Calculated properties

DFT-r2SCAN predicts that Mg8IrZn2 (space group Imm2) has an interband part of Im ε(ω) at a photon energy of 0.5 eV of 108, an interband part of Im ε(ω) at a photon energy of 0.75 eV of 61, an interband part of Im ε(ω) at a photon energy of 1 eV of 40, an interband part of Im ε(ω) at a photon energy of 1.25 eV of 29, an interband part of Im ε(ω) at a photon energy of 1.5 eV of 28 and an interband part of Im ε(ω) at a photon energy of 2 eV of 19.
DFT-r2SCAN predicts that orthorhombic Ca2Ni2Ge (space group Fdd2) has an interband part of Im ε(ω) at a photon energy of 0.5 eV of 67, an interband part of Im ε(ω) at a photon energy of 0.75 eV of 53, an interband part of Im ε(ω) at a photon energy of 1 eV of 31, an interband part of Im ε(ω) at a photon energy of 1.25 eV of 23, an interband part of Im ε(ω) at a photon energy of 1.5 eV of 18 and an interband part of Im ε(ω) at a photon energy of 2 eV of 13.
DFT-r2SCAN predicts that Ta4Ru5Zn (space group P4/mmm) has an interband part of Im ε(ω) at a photon energy of 3 eV of 28 and an interband part of Im ε(ω) at a photon energy of 5 eV of 14.
DFT-r2SCAN predicts that CaIrSn (space group P4/nmm) has an interband part of Im ε(ω) at a photon energy of 3 eV of 12 and an interband part of Im ε(ω) at a photon energy of 5 eV of 6.9.
DFT-r2SCAN predicts that Y2RhPtGa4 (space group Amm2) has an interband part of Im ε(ω) at a photon energy of 0.5 eV of 37, an interband part of Im ε(ω) at a photon energy of 0.75 eV of 28, an interband part of Im ε(ω) at a photon energy of 1 eV of 21, an interband part of Im ε(ω) at a photon energy of 1.25 eV of 16, an interband part of Im ε(ω) at a photon energy of 1.5 eV of 20 and an interband part of Im ε(ω) at a photon energy of 2 eV of 20.
DFT-r2SCAN gives rhombohedral Zr3ON (space group R-3) an interband part of Im ε(ω) at a photon energy of 3 eV of 12 and an interband part of Im ε(ω) at a photon energy of 5 eV of 7.9.
DFT-r2SCAN gives tetragonal Mg3RhIn4 (space group I4/mmm) an interband part of Im ε(ω) at a photon energy of 3 eV of 16 and an interband part of Im ε(ω) at a photon energy of 5 eV of 4.1.
r2SCAN+rVV10 gives orthorhombic CsLuAgTe3 (space group Cmcm) an interband part of Im ε(ω) at a photon energy of 0.5 eV of 16, an interband part of Im ε(ω) at a photon energy of 0.75 eV of 8.0, an interband part of Im ε(ω) at a photon energy of 1 eV of 5.0, an interband part of Im ε(ω) at a photon energy of 1.25 eV of 4.3, an interband part of Im ε(ω) at a photon energy of 1.5 eV of 2.4 and an interband part of Im ε(ω) at a photon energy of 2 eV of 0.55.
DFT-r2SCAN gives tetragonal HgIn2F2 (space group I4/mmm) an interband part of Im ε(ω) at a photon energy of 3 eV of 14 and an interband part of Im ε(ω) at a photon energy of 5 eV of 3.5.
DFT-r2SCAN predicts that Mg5Pd4In4 (space group I4/m) has an interband part of Im ε(ω) at a photon energy of 0.5 eV of 88, an interband part of Im ε(ω) at a photon energy of 0.75 eV of 57, an interband part of Im ε(ω) at a photon energy of 1 eV of 42, an interband part of Im ε(ω) at a photon energy of 1.25 eV of 33, an interband part of Im ε(ω) at a photon energy of 1.5 eV of 25 and an interband part of Im ε(ω) at a photon energy of 2 eV of 14.
DFT-r2SCAN gives tetragonal LaRhCuSn2 (space group P4/nmm) an interband part of Im ε(ω) at a photon energy of 0.5 eV of 57, an interband part of Im ε(ω) at a photon energy of 0.75 eV of 37, an interband part of Im ε(ω) at a photon energy of 1 eV of 26, an interband part of Im ε(ω) at a photon energy of 1.25 eV of 19, an interband part of Im ε(ω) at a photon energy of 1.5 eV of 16 and an interband part of Im ε(ω) at a photon energy of 2 eV of 11.
DFT-r2SCAN gives orthorhombic Ag6ZnSn (space group Amm2) an interband part of Im ε(ω) at a photon energy of 0.5 eV of 89, an interband part of Im ε(ω) at a photon energy of 0.75 eV of 45, an interband part of Im ε(ω) at a photon energy of 1 eV of 32, an interband part of Im ε(ω) at a photon energy of 1.25 eV of 27, an interband part of Im ε(ω) at a photon energy of 1.5 eV of 27 and an interband part of Im ε(ω) at a photon energy of 2 eV of 12.
DFT-r2SCAN predicts that monoclinic Mg3Ir4Al7 (space group C2/m) has an interband part of Im ε(ω) at a photon energy of 3 eV of 9.9 and an interband part of Im ε(ω) at a photon energy of 5 eV of 9.7.
DFT-r2SCAN gives tetragonal La2Rh3ZnGe4 (space group P-4m2) an interband part of Im ε(ω) at a photon energy of 0.5 eV of 73, an interband part of Im ε(ω) at a photon energy of 0.75 eV of 44, an interband part of Im ε(ω) at a photon energy of 1 eV of 32, an interband part of Im ε(ω) at a photon energy of 1.25 eV of 28, an interband part of Im ε(ω) at a photon energy of 1.5 eV of 18 and an interband part of Im ε(ω) at a photon energy of 2 eV of 12.
DFT-r2SCAN gives tetragonal Ag4Au4Sn (space group I4/mmm) an interband part of Im ε(ω) at a photon energy of 0.5 eV of 83, an interband part of Im ε(ω) at a photon energy of 0.75 eV of 67, an interband part of Im ε(ω) at a photon energy of 1 eV of 37, an interband part of Im ε(ω) at a photon energy of 1.25 eV of 29, an interband part of Im ε(ω) at a photon energy of 1.5 eV of 18 and an interband part of Im ε(ω) at a photon energy of 2 eV of 8.5.
DFT-r2SCAN predicts that tetragonal LaZrRh2 (space group P4/mmm) has an interband part of Im ε(ω) at a photon energy of 3 eV of 13 and an interband part of Im ε(ω) at a photon energy of 5 eV of 11.
r2SCAN+rVV10 predicts that orthorhombic BaNiAs (space group Pnma) has an interband part of Im ε(ω) at a photon energy of 0.5 eV of 4.7, an interband part of Im ε(ω) at a photon energy of 0.75 eV of 16, an interband part of Im ε(ω) at a photon energy of 1 eV of 14, an interband part of Im ε(ω) at a photon energy of 1.25 eV of 11, an interband part of Im ε(ω) at a photon energy of 1.5 eV of 13 and an interband part of Im ε(ω) at a photon energy of 2 eV of 10.
r2SCAN+rVV10 gives monoclinic Cu3TeS (space group P2_1/m) an interband part of Im ε(ω) at a photon energy of 3 eV of 6.6 and an interband part of Im ε(ω) at a photon energy of 5 eV of 7.7.
DFT-r2SCAN gives SrPd4Al6 (space group P-6m2) an interband part of Im ε(ω) at a photon energy of 3 eV of 6.9 and an interband part of Im ε(ω) at a photon energy of 5 eV of 5.6.
DFT-r2SCAN predicts that orthorhombic CaZn3 (space group Cmcm) has an interband part of Im ε(ω) at a photon energy of 0.5 eV of 60, an interband part of Im ε(ω) at a photon energy of 0.75 eV of 58, an interband part of Im ε(ω) at a photon energy of 1 eV of 31, an interband part of Im ε(ω) at a photon energy of 1.25 eV of 18, an interband part of Im ε(ω) at a photon energy of 1.5 eV of 19 and an interband part of Im ε(ω) at a photon energy of 2 eV of 20.
DFT-r2SCAN gives orthorhombic ZrTi2 (space group Cmcm) an interband part of Im ε(ω) at a photon energy of 0.5 eV of 52, an interband part of Im ε(ω) at a photon energy of 0.75 eV of 58, an interband part of Im ε(ω) at a photon energy of 1 eV of 50, an interband part of Im ε(ω) at a photon energy of 1.25 eV of 38, an interband part of Im ε(ω) at a photon energy of 1.5 eV of 34 and an interband part of Im ε(ω) at a photon energy of 2 eV of 30.
DFT-r2SCAN gives Co2Pt2GeSi (space group P4mm) an interband part of Im ε(ω) at a photon energy of 3 eV of 15 and an interband part of Im ε(ω) at a photon energy of 5 eV of 11.
DFT-r2SCAN gives MgSc2Se3 (space group Immm) an interband part of Im ε(ω) at a photon energy of 0.5 eV of 13, an interband part of Im ε(ω) at a photon energy of 0.75 eV of 12, an interband part of Im ε(ω) at a photon energy of 1 eV of 12, an interband part of Im ε(ω) at a photon energy of 1.25 eV of 11, an interband part of Im ε(ω) at a photon energy of 1.5 eV of 4.8 and an interband part of Im ε(ω) at a photon energy of 2 eV of 1.7.
DFT-r2SCAN gives orthorhombic La2CuAu (space group Pmn2_1) an interband part of Im ε(ω) at a photon energy of 0.5 eV of 72, an interband part of Im ε(ω) at a photon energy of 0.75 eV of 61, an interband part of Im ε(ω) at a photon energy of 1 eV of 48, an interband part of Im ε(ω) at a photon energy of 1.25 eV of 38, an interband part of Im ε(ω) at a photon energy of 1.5 eV of 25 and an interband part of Im ε(ω) at a photon energy of 2 eV of 13.